DFT results

formula, symmetry, case, method, remark, result
Fe4N3, "I4/mmm, No. 139", -, DFT (r2SCAN), -, "near-Fermi-level density of states (DOS, window half-width ≈ 0.2 eV) 0.697 states/eV per atom; spin polarization P close to the Fermi level -16.44 %; largest single-site spin moment (m_max) 2.734 Bohr magnetons"
TiS2, P63/mmc, -, v2-sregTM, -, "near-Fermi-level density of states (DOS, window half-width ≈ 0.2 eV) 0.304 states/eV per atom"
Fe6GaAl, "P4/mmm, No. 123", -, r2SCAN+SOC, -, "near-Fermi-level density of states (DOS, window half-width ≈ 0.2 eV) 0.418 states/eV per atom; largest single-site spin moment (m_max) 2.546 Bohr magnetons; max. abs. orbital moment on a single atom 0.048 Bohr magnetons"
Ir3RuCu2, "P4mm, No. 99", -, BEEF-vdW, -, "near-Fermi-level density of states (DOS, window half-width ≈ 0.2 eV) 0.896 states/eV per atom"
V4W, "R-3m, No. 166", -, WC, -, "near-Fermi-level density of states (DOS, window half-width ≈ 0.2 eV) 1.441 states/eV per atom"
Co6PdNi, "Pmm2, No. 25", -, PBEsol+SOC, -, "near-Fermi-level density of states (DOS, window half-width ≈ 0.2 eV) 0.966 states/eV per atom; largest single-site spin moment (m_max) 1.675 Bohr magnetons; max. abs. orbital moment on a single atom 0.074 Bohr magnetons"
V2Re2C3, C2/m, -, DFT-PBEsol, -, "near-Fermi-level density of states (DOS, window half-width ≈ 0.2 eV) 0.515 states/eV per atom"
CuAl8, "I4/mmm, No. 139", "(001)-plane biaxial strain: +2%, cell clamped out of plane", r2SCAN+rVV10, -, "near-Fermi-level density of states (DOS, window half-width ≈ 0.2 eV) 0.316 states/eV per atom; average of the two in-plane principal stresses (tension taken as positive) 4.489 GPa"
NpOs2Si2, "I4/mmm, No. 139", -, DFT (LDA), -, "near-Fermi-level density of states (DOS, window half-width ≈ 0.2 eV) 2.294 states/eV per atom; spin polarization P close to the Fermi level 74.40 %; largest single-site spin moment (m_max) 3.235 Bohr magnetons"
ScTe, "P6_3/mmc, No. 194", "(10-10)-plane biaxial strain: +1.5%, cell clamped out of plane", DFT-PBEsol, -, "near-Fermi-level density of states (DOS, window half-width ≈ 0.2 eV) 0.573 states/eV per atom; strain energy Es 4.814 meV per atom; average of the two in-plane principal stresses (tension taken as positive) 2.299 GPa"
Mn5Si2Al, "I4/mmm, No. 139", -, PBEsol+SOC, -, "near-Fermi-level density of states (DOS, window half-width ≈ 0.2 eV) 1.100 states/eV per atom; largest single-site spin moment (m_max) 1.628 Bohr magnetons; max. abs. orbital moment on a single atom 0.021 Bohr magnetons"
Ta2MoSe2Te4, "P3m1, No. 156", -, DFT (r2SCAN), -, "near-Fermi-level density of states (DOS, window half-width ≈ 0.2 eV) 0.668 states/eV per atom"
Hf4Ir2Co, "R-3m, No. 166", -, DFT-PBEsol, -, "near-Fermi-level density of states (DOS, window half-width ≈ 0.2 eV) 0.632 states/eV per atom; spin polarization P close to the Fermi level 20.19 %; largest single-site spin moment (m_max) 0.783 Bohr magnetons"
CoIn4, "Im-3m, No. 229", -, hybrid DFT (HSE06), -, "near-Fermi-level density of states (DOS, window half-width ≈ 0.2 eV) 0.336 states/eV per atom; spin polarization P close to the Fermi level 25.46 %; largest single-site spin moment (m_max) 1.637 Bohr magnetons"
AgCu2Cl4, "P-42m, No. 111", 4 GPa, GFN1-xTB (tight binding), "doubtful: the average over energy may be far from the value at the Fermi level itself, and can even change the other way", "near-Fermi-level density of states (DOS, window half-width ≈ 0.2 eV) 1.748 states/eV per atom"
SrLi2Pt, "Cmcm, No. 63", -, DFT (LDA), -, "near-Fermi-level density of states (DOS, window half-width ≈ 0.2 eV) 0.299 states/eV per atom"
Ta7Mo, "R-3m, No. 166", "+3.6% strain along the [1-100] axis, no transverse cell relaxation", SCAN+rVV10, -, "near-Fermi-level density of states (DOS, window half-width ≈ 0.2 eV) 1.214 states/eV per atom"
Ti2Sb2TeSe, "Imm2, No. 44", 1.5 GPa, DFT-PBEsol, -, "near-Fermi-level density of states (DOS, window half-width ≈ 0.2 eV) 0.189 states/eV per atom"
Nb5Te2, "I4/mmm, No. 139", -2% (001) biaxial strain, rev-vdW-DF2, -, "near-Fermi-level density of states (DOS, window half-width ≈ 0.2 eV) 0.866 states/eV per atom; strain energy Es 11.48 meV per atom; average of the two in-plane principal stresses (tension taken as positive) -3.809 GPa"
γ-Nb4N3, -, -, MS-B86bl, -, "near-Fermi-level density of states (DOS, window half-width ≈ 0.2 eV) 0.393 states/eV per atom"
TaW2S6, "Cm, No. 8", +0.8% [010] uniaxial strain, rev-vdW-DF2, -, "near-Fermi-level density of states (DOS, window half-width ≈ 0.2 eV) 0.321 states/eV per atom; strain energy Es 0.677 meV per atom; stress along the uniaxial loading direction (positive for tension) 1.633 GPa"
HNiS2, Pmn21, on the lattice of HRhS2, DFT (LDA), -, "near-Fermi-level density of states (DOS, window half-width ≈ 0.2 eV) 0.372 states/eV per atom"
VRh8, "I4/mmm, No. 139", -, HISS, -, "near-Fermi-level density of states (DOS, window half-width ≈ 0.2 eV) 0.650 states/eV per atom"
CoPtCuAl5, P4mm, -, DFT (LDA), -, "near-Fermi-level density of states (DOS, window half-width ≈ 0.2 eV) 0.488 states/eV per atom; spin polarization P close to the Fermi level 4.81 %; largest single-site spin moment (m_max) 0.212 Bohr magnetons"